Simulation summary

Mg2SnSe4 (Pnma), (100) surface | r²SCAN+rVV10 | ionization potential: 6.5 eV